## amorphous In-Ga-Zn-O (In:Ga:Zn = 1:3:2), O atom (bonded to 2 In, 1 Ga and 1 Zn; 2.63 Å from the defect) at interstitial H (charge +1; as a hydroxyl; nearest metals Ga at 2.4 Å, In at 2.5 Å, In at 2.5 Å, Zn at 2.7 Å and Ga at 2.9 Å)
r2SCAN results
remark: not checked against measurements; a learned potential made the glass; without the cell's charged background, about 0.2 eV higher per unit of positive charge; with the core hole its sign may differ
initial-state O 1s binding-energy shift (relative to its element's mean in the defect-free film): 0.27 eV
initial-state O 1s binding-energy shift (relative to the same atom without the defect): 0.18 eV

## a-InGaO (In:Ga = 1:5), O atom (bonded to 2 In and 1 Ga; 3.95 Å from the defect) at an O vacancy (charge 0; the missing O was bonded to 1 In and 2 Ga; nearest metals Ga at 1.4 Å, In at 1.7 Å, Ga at 2.6 Å, Ga at 3.5 Å and Ga at 3.5 Å)
r2SCAN results
remark: not checked against measurements; a learned potential made the glass; includes a lasting rearrangement of the glass; with the core hole its sign may differ
initial-state O 1s binding-energy shift (relative to its element's mean in the defect-free film): -0.25 eV
initial-state O 1s binding-energy shift (relative to the same atom without the defect): -0.24 eV

## a-InGaO (In:Ga = 2:1), O atom (bonded to 3 In and 1 Ga; 2.78 Å from the defect) at interstitial H (charge -1; as H on metal; nearest metals In at 2.0 Å, In at 2.0 Å, Ga at 3.0 Å, Ga at 3.2 Å and In at 3.5 Å)
r2SCAN results
remark: not checked against measurements; a learned potential made the glass; usually not the lowest form at this charge; includes a lasting rearrangement of the glass; without the cell's charged background, about 0.2 eV higher per unit of positive charge; with the core hole its sign may differ
initial-state O 1s binding-energy shift (relative to its element's mean in the defect-free film): -0.26 eV
initial-state O 1s binding-energy shift (relative to the same atom without the defect): -0.08 eV

## amorphous In-Ga-Zn-O (In:Ga:Zn = 5:1:6), O atom (bonded to 2 In and 2 Zn; 2.94 Å from the defect) at an O vacancy with one H 2.5 Å away (charge -1; as H on metal; the missing O was bonded to 3 In; the metals nearest to the vacant site are In at 1.9 Å, In at 2.2 Å, In at 2.4 Å, In at 2.5 Å and Ga at 3.6 Å)
r2SCAN results
remark: not checked against measurements; a learned potential made the glass; it may ionize in a larger cell; metals trap two of the electrons, and in HSE06 such forms are almost never as stable as charge +1; includes a lasting rearrangement of the glass; without the cell's charged background, about 0.2 eV higher per unit of positive charge; with the core hole its sign may differ
initial-state O 1s binding-energy shift (relative to its element's mean in the defect-free film): -0.15 eV
initial-state O 1s binding-energy shift (relative to the same atom without the defect): -0.17 eV

## a-Ga2O3, O atom (bonded to 3 Ga; 2.63 Å from the defect) at interstitial H (charge -1; as H on metal; nearest metals Ga at 1.6 Å, Ga at 2.3 Å, Ga at 3.0 Å, Ga at 3.1 Å and Ga at 3.2 Å)
r2SCAN results
remark: not checked against measurements; a learned potential made the glass; usually not the lowest form at this charge; without the cell's charged background, about 0.2 eV higher per unit of positive charge; with the core hole its sign may differ
initial-state O 1s binding-energy shift (relative to its element's mean in the defect-free film): -0.13 eV
initial-state O 1s binding-energy shift (relative to the same atom without the defect): -0.27 eV

## amorphous In-Ga-Zn-O (In:Ga:Zn = 1:2:1), O atom (bonded to 2 In, 1 Ga and 1 Zn; 2.54 Å from the defect) at interstitial H (charge +1; as a hydroxyl; nearest metals Zn at 2.4 Å, Ga at 2.5 Å, In at 2.7 Å, Zn at 2.8 Å and Zn at 2.9 Å)
r2SCAN results
remark: not checked against measurements; a learned potential made the glass; without the cell's charged background, about 0.2 eV higher per unit of positive charge; with the core hole its sign may differ
initial-state O 1s binding-energy shift (relative to its element's mean in the defect-free film): -0.01 eV
initial-state O 1s binding-energy shift (relative to the same atom without the defect): -0.21 eV

## amorphous In-Ga-Zn-O (In:Ga:Zn = 1:4:1), O atom (bonded to 1 In, 1 Ga and 1 Zn; 3.45 Å from the defect) at interstitial H (charge +1; as a hydroxyl; nearest metals Ga at 2.4 Å, Ga at 2.4 Å, Ga at 2.7 Å, In at 3.1 Å and Ga at 3.1 Å)
r2SCAN results
remark: not checked against measurements; a learned potential made the glass; without the cell's charged background, about 0.2 eV higher per unit of positive charge; with the core hole its sign may differ
initial-state O 1s binding-energy shift (relative to its element's mean in the defect-free film): 0.13 eV
initial-state O 1s binding-energy shift (relative to the same atom without the defect): 0.15 eV

## amorphous In-Ga-Zn-O (In:Ga:Zn = 2:1:2), O atom (bonded to 2 Ga and 1 Zn; to 1 In, 2 Ga and 1 Zn without the defect; 3.30 Å from the defect) at interstitial H (charge -1; as a hydroxyl; nearest metals Zn at 2.3 Å, Zn at 2.4 Å, In at 2.4 Å, Zn at 2.5 Å and Ga at 3.3 Å)
r2SCAN results
remark: not checked against measurements; a learned potential made the glass; it may ionize in a larger cell; metals trap two of the electrons, and in HSE06 such forms are almost never as stable as charge +1; without the cell's charged background, about 0.2 eV higher per unit of positive charge; with the core hole its sign may differ
initial-state O 1s binding-energy shift (relative to its element's mean in the defect-free film): 0.20 eV
initial-state O 1s binding-energy shift (relative to the same atom without the defect): -0.63 eV